{"formula": "Ba₈Pd₂PtAu", "sg": "P2/m, #10", "xc": "DFT-r2SCAN", "principal component of the electric field gradient at the gold site [×10²¹ V/m²]": 10.3, "ηQ(Au)": 0.31, "Au quadrupolar coupling magnitude [MHz]": 136, "Au NQR frequency ν_NQR (highest line) [MHz]": 69.0}
{"formula": "ScAu", "sg": "P21/m", "xc": "DFT-r2SCAN", "principal component of the electric field gradient at the gold site [×10²¹ V/m²]": 24.5, "ηQ(Au)": 0.02}